Calculated properties

1. α-cristobalite SiO2(101) surface with 4.9 single silanol groups per nm², surface O atom (bonded to Si, and to Ru of the adsorbate; accepting an H bond from O; 0.5 Å below the adsorbate-free surface's top heavy atom) beside the adsorbed product of the step O-H* + Ru(EtCp)(dmpd) → O-Ru(EtCp)* + Hdmpd (dmpd = 2,4-dimethylpentadienyl), adsorption density 0.61 nm⁻²: r²SCAN ΔSCF on r²SCAN+rVV10 geometries (remark: its lab check passed, but had no case like this; the product may have lower forms) O 1s binding energy (referenced to the vacuum level of the adsorbate-free surface, calibrated to one measured line) 535.80 eV, O 1s binding energy shift relative to the substrate peak -2.17 eV, O 1s XPS shift due to initial-state effects, measured from the substrate's own peak -1.26 eV, core-hole screening contribution to the O 1s BE shift relative to the substrate signal -0.91 eV